r2SCAN+rVV10 run on MgCrSb in P4/nmm finished: computed energy gap = 0.00 eV